Compound, System, Functional, Remark, Result
"HCl-treated Si(110) (starting termination of one H per top Si, uptake of 3.2 HCl per nm²)", "recoil ejection of Cl from the surface, kick along the outward normal to the Cl atom, which has 1 Cl-Si bond to the surface and is outermost, 1.25 nm² cell at 0 K, one trajectory after a recoil of 5.304 eV, the departing fragment being the kicked atoms with any ligands that hung on them, less any that have broken away", r2SCAN molecular dynamics, -, magnetization inside the outgoing fragment's atomic spheres at 9.88 fs 0.00 Bohr magnetons; magnetization inside the outgoing fragment's atomic spheres at 21.43 fs 0.00 Bohr magnetons; magnetization inside the outgoing fragment's atomic spheres at 34.54 fs 0.00 Bohr magnetons; magnetization inside the outgoing fragment's atomic spheres at 52.14 fs 0.00 Bohr magnetons; magnetization inside the outgoing fragment's atomic spheres at 159.94 fs 0.07 Bohr magnetons; magnetization inside the outgoing fragment's atomic spheres at 222.37 fs 0.09 Bohr magnetons
a-In–Ga–Zn–O with cation ratio In:Ga:Zn = 1:3:6, "O atom (bonded to 1 In, 1 Ga and 2 Zn; 2.89 Å from the defect) at interstitial H (charge -1; as a hydroxyl; nearest metals Zn at 2.6 Å, Zn at 2.6 Å, Zn at 2.6 Å, Ga at 2.6 Å and Zn at 2.8 Å)", LAK on r2SCAN geometries, "such values missed their lab check; a learned potential made the glass; it may ionize in a larger cell; metals trap two of the electrons, and in HSE06 such forms are almost never as stable as charge +1; includes a lasting rearrangement of the glass", ¹⁷O quadrupolar coupling constant C_Q 2.13 MHz